Simulation summary

Formula  Space group  Method  CBM effective mass [m_0]
Li4InOsO6  C2  DFT (r2SCAN)  5.60
Al₂CaTeO₆  C2/c, No. 15  DFT (r2SCAN)  2.50
PdCuNa₂F₈  Cmmm, No. 65  DFT (r2SCAN)  5.70
Ge₂P₂Se₆  Pc, No. 7  r²SCAN+rVV10  0.65
SnRb₂SeS₂  C2/m, No. 12  r²SCAN+rVV10  0.47
Mg2PuN3  Pnma  DFT (r2SCAN)  7.90
ZnCdRb₂Cl₆  R3̄, No. 148  r²SCAN+rVV10  0.30
C₁₆H₂₂N₂O₄S  P1, No. 1  r²SCAN+rVV10  1.70
TlHSeO₃  P1̄, No. 2  DFT (r2SCAN)  0.70
Sr2GdRuO6  P21/c  DFT (r2SCAN)  0.87
Ni₁₅O₂₈  P1̄, No. 2  r²SCAN+U  2.40
NaAlH₄ (sodium tetrahydroaluminate)  I4₁/a, No. 88  DFT (r2SCAN)  0.61
Cr₂O₂BrF  Pmm2, No. 25  r²SCAN+U+rVV10  2.10
OsBr4  Pbca  r²SCAN+rVV10  8.30
Pb₂Rb₂O₃  I2₁3, No. 199  DFT (r2SCAN)  0.73
Ru₂PtO₆  P3̄m1, No. 164  DFT (r2SCAN)  1.70
GaMgIO₆  P3̄1c, No. 163  DFT (r2SCAN)  0.47
KTP-type CsTiO₅As  -  DFT (r2SCAN)  6.00
USc₂Li₂Se₆  C2/m, No. 12  DFT (r2SCAN)  4.70
Au₂Cs₃Br  Immm, No. 71  DFT (r2SCAN)  0.58
FeBaNaH₆  F4̄3m, No. 216  DFT (r2SCAN)  2.30
TcRaH₉  P6₃/mmc, No. 194  DFT (r2SCAN)  1.20
CuU3O10  P-1  DFT (r2SCAN)  9.50
CuS2O5  C2/c  r²SCAN+rVV10  12.00